DFT results

We ran DFT (PBEsol) on tetragonal WVO4 in I-4m2 and found that its stiffness matrix element C33 is 301.6 GPa, its stiffness matrix element C44 is 61.03 GPa, its Poisson's ratio (Hill) is 0.255, its polycrystalline P-wave velocity is 6.811 km/s, its vt (polycrystal) is 3.908 km/s and its elastic Debye temperature θD is 596.3 K.
We ran DFT (PBE) on hexagonal Fe3Li2TeO8 in P63mc (under an applied pressure of 1.5 GPa) and found that its change in cell volume is -1.426 %.